First-principles data

La2Mn2Ge2N [C2/m, monoclinic]
functional: r2SCAN
net spin moment: 0.0 μ_B/atom